Calculated properties

Ni_Si substitutional defect at the (011) twin boundary in C54-type TiSi2, substituting for Si 1.1 Å from the boundary plane, one solute atom per 1.13 nm², with a the shortest axis and c the longest
functional: r²SCAN
remark: not checked against measurements
ΔE_seg from a substitutional site in bulk TiSi2 (negative = attractive): -0.55 eV